| Crystal | Space group | Method | Density-of-states mass of conduction electrons [m_0] | CB effective density of states at 300 K [cm⁻³] | Splitting between the lowest and second-lowest conduction bands [eV] | Hole mass [m_0] | Density of states effective mass of holes [m_0] | Valence band effective density of states Nv at 300 K [cm⁻³] |
|---|---|---|---|---|---|---|---|---|
| LiNiPaSe₃ | #11 | DFT (r2SCAN) | 23 | 2.8e+21 | 0.00 | 8.3 | 11 | 9.7e+20 |
| KSr₃Br₇ | #12 | r²SCAN+rVV10 | 0.38 | 5.9e+18 | 1.04 | 2.6 | 4.3 | 2.2e+20 |